compound; system; functional; remark; result
CaTiO₃ (perovskite, 8 f.u. cell, 4 Y in place of Ca, 4 Al in place of Ti); one quasi-random cell, stress-free, space group P1; r2SCAN+rVV10; not checked against measurements; "average bond length at the Al sites 1.915 Å; shortest Al–ligand distance 1.887 Å; effective number of nearest neighbors around Al 6; largest Al displacement magnitude u_max from ideal positions 0.03 Å; largest O displacement magnitude u_max from ideal positions 0.58 Å"
rutile TiO2 with 2 Al for Ti and 1 O vacancy in 8 formula units; lowest arrangement found, (101) film clamped to the lattice of RuO2, space group P1; r2SCAN+rVV10; not checked against measurements; "average bond length at the Al sites 1.871 Å; shortest Al–ligand distance 1.781 Å; effective number of nearest neighbors around Al 5.4; largest Al displacement magnitude u_max from ideal positions 0.28 Å; average bond length at the Ti sites 1.926 Å; shortest Ti–ligand distance 1.751 Å"
(213̄0)-oriented 180° domain wall in Al₀.₇₅₀Sc₀.₂₅₀N with the wurtzite structure; an IDB* with a kink every 2½ cells, whose step moves those kinks, one random arrangement of 216 sites; r2SCAN+rVV10; -; "Al mean bond length (domain interior) 1.906 Å; Sc mean bond length (domain interior) 2.063 Å; Al mean bond length (domain wall) 1.903 Å; Sc mean bond length (domain wall) 2.057 Å"
the 180° domain wall on (11-20) in wurtzite Al0.750Mg0.125Zr0.125N; the armchair inversion boundary, one random arrangement of 240 sites; r2SCAN+rVV10; -; "Al mean bond length (domain interior) 1.906 Å; Mg mean bond length (domain interior) 2.053 Å; Zr mean bond length (domain interior) 2.056 Å; Al mean bond length (domain wall) 1.902 Å; Mg mean bond length (domain wall) 2.038 Å; Zr mean bond length (domain wall) 2.055 Å"
Al-doped rutile TiO₂ with 2 Al replacing Ti and 1 O vacancy per 8 formula units; lowest arrangement found, (101) film strained 50% of the way to the lattice of IrO2, space group P1; r2SCAN+rVV10; not checked against measurements; "average bond length at the Al sites 1.874 Å; shortest Al–ligand distance 1.781 Å; effective number of nearest neighbors around Al 5.4; largest Al displacement magnitude u_max from ideal positions 0.28 Å; average bond length at the Ti sites 1.927 Å; shortest Ti–ligand distance 1.751 Å"
(101̄0)-oriented 180° domain wall in Al₀.₅₈₃Sc₀.₄₁₇N with the wurtzite structure; the zigzag inversion boundary IDB*, one random arrangement of 216 sites; r2SCAN+rVV10; -; "Al mean bond length (domain interior) 1.914 Å; Sc mean bond length (domain interior) 2.096 Å; Al mean bond length (domain wall) 1.910 Å; Sc mean bond length (domain wall) 2.096 Å"
rutile TiO2 with 2 Al for Ti and 1 O vacancy in 16 formula units; lowest arrangement found, (001) film at +1% biaxial strain, space group Cm; r2SCAN+rVV10; "not checked against measurements; the rutile cell can't hold a distortion that may lower it"; "average bond length at the Al sites 1.907 Å; shortest Al–ligand distance 1.861 Å; effective number of nearest neighbors around Al 5.9; largest Al displacement magnitude u_max from ideal positions 0.07 Å; average bond length at the Ti sites 1.939 Å; shortest Ti–ligand distance 1.746 Å"
Al-doped rutile TiO₂ with 2 Al replacing Ti and 1 O vacancy per 8 formula units; lowest arrangement found, (100) film at 0% biaxial strain, space group Cm; r2SCAN+rVV10; not checked against measurements; "average bond length at the Al sites 1.873 Å; shortest Al–ligand distance 1.781 Å; effective number of nearest neighbors around Al 5.4; largest Al displacement magnitude u_max from ideal positions 0.29 Å; average bond length at the Ti sites 1.927 Å; shortest Ti–ligand distance 1.750 Å"